Simulation summary

Calculations on a surface In atom (bonded to 4 O, and to Cl of the adsorbate; 1.3 Å below the adsorbate-free surface's top heavy atom) beside reacted HCl (split into Cl (on In) and H (on O)) on amorphous InGaZnO4 surface with OH at an areal density of 6.9 nm⁻² (surface coverage 0.86 nm⁻²) with PBEsol ΔSCF on r2SCAN+rVV10 geometries (remark: its lab check passed, but had no case like this; one small patch, and a learned potential made the glass; the surface is metastable, as it has a lower form; other products may be lower) yield an In 3d5/2 core-level shift with respect to the substrate line of 0.67 eV.